Task: estimate the PET-OMAD-S (machine-learned potential) result for GeSi$_{8}$Sn$_{3}$ [No. 8] (+2% strain along [010], no Poisson relaxation).
Answer: strain energy 3.400 meV/atom and axial stress under uniaxial loading (tensile positive) 2.290 GPa

Q: What does MACE-MPA-0 (machine-learned potential) give for CdMnO$_{2}$ [No. 166] ((0001) in-plane biaxial strain of +2.25%) (remark: not the ground state)?
A: The strain energy is 9.795 meV/atom and the mean in-plane stress σ$_{∥}$ (positive = tensile) is 5.288 GPa.

Task: estimate the PET-OMAD-S (machine-learned potential) result for ordered Ge$_{0.5}$Si$_{0.5}$O$_{2}$ [No. 65] ((001) in-plane biaxial strain of +2.4%).
Answer: strain energy 12.26 meV/atom and mean in-plane stress σ$_{∥}$ (positive = tensile) 8.877 GPa

Q: What does PET-MAD-S 1.6 (machine-learned potential) give for clinoenstatite-type magnesium metagermanate (ε_[001] = +1.2%, uniaxial)?
A: The strain energy is 1.052 meV/atom and the axial stress under uniaxial loading (tensile positive) is 2.610 GPa.

Task: estimate the Vashishta (force field) result for high quartz (silicon(IV) oxide) ((11-20) in-plane biaxial strain of -3.6%).
Answer: strain energy 10.78 meV/atom and mean in-plane stress σ$_{∥}$ (positive = tensile) -3.686 GPa

Q: What does PET-OMAD-S (machine-learned potential) give for ordered HfSn$_{0.5}$Si$_{0.5}$O$_{4}$ [No. 119] (+2.4% strain along [110], no Poisson relaxation)?
A: The strain energy is 5.274 meV/atom and the axial stress under uniaxial loading (tensile positive) is 5.852 GPa.

Task: estimate the rigid-ion Morse (force field) result for ZrTi2O6 [C2] (-0.75% biaxial strain in the (100) plane) (remark: doubtful).
Answer: strain energy 0.189 meV/atom and mean in-plane stress σ$_{∥}$ (positive = tensile) -0.079 GPa

Q: What does LAK give for a sheet of InGaSe2 (+1.5% biaxial strain in its plane)?
A: The strain energy is 3.533 meV/atom and the mean normal membrane stress (tension positive) is 1.132 N/m.

Q: What does PBEsol give for ordered Mg$_{0.5}$Zn$_{0.5}$O [No. 166] (ε_[11-20] = +3%, uniaxial)?
A: The strain energy is 5.950 meV/atom and the axial stress under uniaxial loading (tensile positive) is 6.687 GPa.

Q: What does GFN1-xTB (tight binding) give for a 2D sheet of platinum(IV) selenide (biaxial in-plane strain ε = -2%)?
A: The strain energy is 6.993 meV/atom and the mean normal membrane stress (tension positive) is -1.429 N/m.

Q: What does PBEsol give for Ge5Si3C2 [R3m] (+1.5% biaxial strain in the (0001) plane) (remark: doubtful)?
A: The strain energy is 3.850 meV/atom.

Q: What does PET-MAD-S 1.6+D3(BJ) (machine-learned potential) give for W3MoS8 [Imm2] (-4.5% uniaxial strain along [100], other dimensions held)?
A: The strain energy is 31.20 meV/atom and the axial stress under uniaxial loading (tensile positive) is -12.66 GPa.

Q: What does PET-MAD-S 1.6 (machine-learned potential) give for Cd3TeO6 [P21/c] (+3% biaxial strain in the (010) plane, other dimensions held)?
A: The strain energy is 19.86 meV/atom and the mean in-plane stress σ$_{∥}$ (positive = tensile) is 7.765 GPa.

Task: estimate the LDA result for Cd3Ga2SnO8 [Cm] (+2.4% biaxial strain in the (001) plane, other dimensions held).
Answer: strain energy 15.05 meV/atom and mean in-plane stress σ$_{∥}$ (positive = tensile) 7.962 GPa

Task: estimate the rigid-ion Morse (force field) result for orthorhombic perovskite barium titanium oxide (ε_[001] = +1.5%, uniaxial) (remark: doubtful).
Answer: strain energy 2.008 meV/atom and axial stress under uniaxial loading (tensile positive) 3.319 GPa

Task: estimate the PBEsol result for wurtzite aluminum monophosphide [No. 186] (ε_[11-20] = +3%, uniaxial).
Answer: strain energy 6.685 meV/atom and axial stress under uniaxial loading (tensile positive) 3.458 GPa

Q: What does SevenNet-l3i5 (machine-learned potential) give for MoRu$_{3}$ [No. 194] ((0001) in-plane biaxial strain of +3%)?
A: The strain energy is 28.88 meV/atom and the mean in-plane stress σ$_{∥}$ (positive = tensile) is 9.691 GPa.

Q: What does SevenNet-l3i5 (machine-learned potential) give for PbMg2SeTe2 [Imm2] (-1% uniaxial strain along [010])?
A: The strain energy is 0.276 meV/atom and the axial stress under uniaxial loading (tensile positive) is -0.247 GPa.

Task: estimate the PET-MAD-S 1.6 (machine-learned potential) result for strontium nitride chloride [No. 166] ((0001) biaxial strain, ε$_{∥}$ = -4.5%, ε$_{⊥}$ = 0).
Answer: strain energy 41.34 meV/atom and mean in-plane stress σ$_{∥}$ (positive = tensile) -6.891 GPa

Task: estimate the revTPSS result for ordered Cd$_{0.5}$Mg$_{0.5}$S$_{0.5}$Se$_{0.5}$ [No. 156] ((0001) in-plane biaxial strain of +1.5%).
Answer: strain energy 2.800 meV/atom and mean in-plane stress σ$_{∥}$ (positive = tensile) 1.174 GPa

Task: estimate the PET-OMat-S (machine-learned potential) result for a 2D sheet of O$_{2}$S$_{3}$SeTiZr (biaxial in-plane strain ε = +2%).
Answer: strain energy 5.594 meV/atom and mean normal membrane stress (tension positive) 2.010 N/m

Task: estimate the PBEsol result for As$_{2}$In$_{3}$Sb [No. 1] ((010) in-plane biaxial strain of +0.75%) (remark: doubtful: it relaxed to a cell whose proportions differ from the given one's by over 8%).
Answer: strain energy 1.031 meV/atom and mean in-plane stress σ$_{∥}$ (positive = tensile) 0.728 GPa

Q: What does PBE+D3(BJ) give for HfPtSe4 [P2/m] (-0.8% biaxial strain in the (100) plane)?
A: The strain energy is 1.161 meV/atom and the mean in-plane stress σ$_{∥}$ (positive = tensile) is -0.905 GPa.

Task: estimate the PBEsol result for InN$_{3}$Sc$_{2}$ [No. 12] (+1.5% shear, axes [001] and [010]).
Answer: strain energy 1.231 meV/atom and shear stress component 2.252 GPa